Calculated properties

AlB2 (aluminum boride), (10-11)-oriented slab, ~10 Å thick, outermost Al replaced by In / DFT (r2SCAN) / electronic DOS in a window of about ±0.2 eV centered on the Fermi energy: 0.137 states/eV per atom
Sc2In2S (R-3m), (11-20) surface, 8.7 Å film / DFT (r2SCAN) / electronic DOS in a window of about ±0.2 eV centered on the Fermi energy: 0.674 states/eV per atom
intermetallic V2Ni13 (No. 2), (100) facet, 8.5 Å thin film / DFT (r2SCAN) / electronic DOS in a window of about ±0.2 eV centered on the Fermi energy: 1.300 states/eV per atom
MgHfNiCu (F-43m) / DFT (r2SCAN) / electronic DOS in a window of about ±0.2 eV centered on the Fermi energy: 0.651 states/eV per atom / average band velocity magnitude at EF: 4.684 10⁵ m/s